r²SCAN run on Ti₄Co₅Zn (P4/mmm) finished: E_f = -0.35 eV atom⁻¹
r²SCAN run on BaNiSn6 (R-3m) finished: atomic volume = 28.2 Å³/atom
r²SCAN run on SrHg₂F₈ (I422) finished: closest Hg–F contact distance = 2.06 Å, closest Sr–F contact distance = 2.50 Å
r²SCAN run on ordered ScPt₂Ga₀.₅Al₀.₅ (P3̄m1) finished: scandium electric field gradient (V_zz) = -1.89 ×10²¹ V/m², (V_xx − V_yy)/V_zz at the Sc site = 0.00, magnitude of the Sc quadrupole coupling constant = 10.0 MHz, highest zero-field quadrupole resonance frequency of the Sc nuclei = 2.15 MHz, gallium electric field gradient (V_zz) = 8.94 ×10²¹ V/m², (V_xx − V_yy)/V_zz at the Ga site = 0.00
GW (G₀W₀@r²SCAN) run on orthorhombic Bi₂Se₃ finished: theoretical smallest valence-to-conduction band separation at the same k-point = 1.57 eV, VBM quasiparticle weight Z = 0.75, renormalisation factor Z at the conduction-band minimum = 0.78, theoretical band gap in the presence of spin-orbit coupling = 1.07 eV, theoretical minimum direct band gap with spin-orbit coupling = 1.07 eV; vs experiment: Bi2Se3 (phase not stated): band gap = 0.3 eV (bulk, approximate); Bi2Se3 (tetradymite, R-3m): band gap = 0.27 eV (298 K)
r²SCAN run on FrNH2 (P21/m) finished: valence-band hole effective mass at an angle of 18° to c = 1.4 mₑ, effective hole mass along a direction tilted 18° from the normal to the b–c plane = 1.7 mₑ, m_h* (∥ b) = 2.8 mₑ
r²SCAN run on Zr₂Re (P4₂/mnm) finished: ⟨q_Bader⟩(Zr) = 0.87 e, ⟨q_Bader⟩(Re) = -1.75 e
r²SCAN+U run on CaNiP₄O₁₂ (C2/c) finished: ⟨q_Bader⟩(Ca) = 1.68 e, ⟨q_Bader⟩(Ni) = 1.47 e, ⟨q_Bader⟩(P) = 3.88 e, ⟨q_Bader⟩(O) = -1.56 e